We ran transition-state theory on HSE06-D3(BJ)//r2SCAN+rVV10 with a ωB97M-V cluster correction on the etch step (*Si)3Si• + NF3(g) → (*Si)3SiF + NF2(g) (the dangling bond taking F from NF3) on (111) surface of silicon with every outermost atom terminated by a single hydrogen atom (1.15 nm² cell) (remark: r2SCAN+rVV10 missed its lab check on barriers; semilocal DFT tends to lower or remove radicals' barriers) and found that its base-10 logarithm of the reaction rate in s⁻¹ per unoccupied site, starting from the gaseous reactant at 1 Torr and 25 °C is -1.7, its base-10 logarithm of the reaction rate in s⁻¹ per unoccupied site, starting from the gaseous reactant at 1 Torr and 250 °C is 0.4, its base-10 logarithm of the reaction rate in s⁻¹ per unoccupied site, starting from the gaseous reactant at 1 Torr and 600 °C is 1.7 and its log10 k (k in s⁻¹, reaction from the adsorbed state, 25 °C) is 7.2.

When the etch step (*O)3TiF + HCl(g) → (*O)2TiClF···*OH (HCl adding across the Ti-O back bond; Ti in place of the reacting Si atom) on OH-terminated SiO2(101) (α-cristobalite, single silanols, 4.9 OH nm⁻²) (1.63 nm² cell) is calculated with transition-state theory on RPBE//r2SCAN+rVV10 (remark: r2SCAN+rVV10 missed its lab check on barriers), the base-10 logarithm of the reaction rate in s⁻¹ per unoccupied site, starting from the gaseous reactant at 1 Torr and 25 °C is -7.1, the base-10 logarithm of the reaction rate in s⁻¹ per unoccupied site, starting from the gaseous reactant at 1 Torr and 250 °C is -2.9, the base-10 logarithm of the reaction rate in s⁻¹ per unoccupied site, starting from the gaseous reactant at 1 Torr and 600 °C is -0.6 and the log10 k (k in s⁻¹, reaction from the adsorbed state, 25 °C) is 1.0.